Computed values

With GGA-PBE, we obtain for Mo2Ti2ZrN5 [C2/m, No. 12] a ΔEf of -1.12 eV atom⁻¹. Calculations on AuLi2Cl3 [P-3m1, No. 164] with r²SCAN+SOC (remark: doubtful: it includes the strain energy of another functional's geometry) yield a ΔEf of -1.29 eV atom⁻¹. Calculations on Ga2MnTa [Cmmm, No. 65] with GGA-PBEsol yield a ΔEf of -0.12 eV atom⁻¹. With GGA-PBE, we obtain for NiMnBa2O6 [P4/mmm, No. 123] a ΔEf of -1.77 eV atom⁻¹. Calculations on MnCd2SiO6 [Fm-3m, No. 225] with DFT-LDA (remark: not the ground state; doubtful: it includes the strain energy of another functional's geometry) yield a ΔEf of -1.85 eV atom⁻¹. Calculations on CuCl [I41/amd] with MS2 (remark: doubtful: it includes the strain energy of another functional's geometry) yield a ΔEf of -0.32 eV atom⁻¹. Experiment gives CuCl (nantokite, F-43m) a formation enthalpy of -137.2 kJ/mol, or -0.711 eV/atom (298 K). Calculations on NbTi [R-3m, No. 166] with PET-MAD-S 1.6 (machine-learned potential) yield a ΔEf of 0.07 eV atom⁻¹. With AM05, we obtain for Sc2InN3 [I4/mmm] (remark: doubtful: it includes the strain energy of another functional's geometry) a ΔEf of -1.19 eV atom⁻¹. With r²SCAN, we obtain for Y2O2Se (yttrium oxyselenide) [I4/mmm, No. 139] (remark: doubtful: it includes the strain energy of another functional's geometry) a ΔEf of -3.42 eV atom⁻¹. With rev-vdW-DF2, we obtain for CdSeMoO6 [P-421m, No. 113] a ΔEf of -1.51 eV atom⁻¹. Calculations on WTeO6 [R-3] with GGA-PBE yield a ΔEf of -1.46 eV atom⁻¹. With MACE-MPA-0 (machine-learned potential), we obtain for SnTiCaSrO6 [Pmm2, No. 25] a ΔEf of -2.78 eV atom⁻¹. With GGA-PBE, we obtain for In2PAs [R3m] a ΔEf of -0.23 eV atom⁻¹. Calculations on HfSiC2 [P63mc] with GGA-PBE yield a ΔEf of -0.05 eV atom⁻¹. Calculations on Co6AlTa [P-6m2, No. 187] with r²SCAN yield a ΔEf of -0.07 eV atom⁻¹. Calculations on ZrV2N3 [I4/mmm] with GGA-PBE yield a ΔEf of -1.16 eV atom⁻¹. Calculations on Au2GeS3 [Cc, No. 9] with r²SCAN+rVV10 (remark: doubtful: it includes the strain energy of another functional's geometry) yield a ΔEf of -0.13 eV atom⁻¹. With MACE-MPA-0 (machine-learned potential), we obtain for ordered PdIn0.5Al1.5 [Fmm2, No. 42] a ΔEf of -0.49 eV atom⁻¹. With PET-OMat-S (machine-learned potential), we obtain for VW2CN2 [Amm2] a ΔEf of -0.44 eV atom⁻¹. With r²SCAN, we obtain for TiNi6Ir2Si3 [Pm, No. 6] a ΔEf of -0.53 eV atom⁻¹. Calculations on GaCoSr [Pbcm, No. 57] with GGA-PBE yield a ΔEf of -0.10 eV atom⁻¹. Calculations on HfTi3Si4 [Pm] with PET-OMat-S (machine-learned potential) yield a ΔEf of -0.77 eV atom⁻¹. With r²SCAN+rVV10, we obtain for HfGeSi2O8 [Immm, No. 71] (remark: doubtful: it includes the strain energy of another functional's geometry) a ΔEf of -2.83 eV atom⁻¹. With GGA-PBE, we obtain for RuSnBa2O6 [Fm-3m, No. 225] a ΔEf of -1.94 eV atom⁻¹.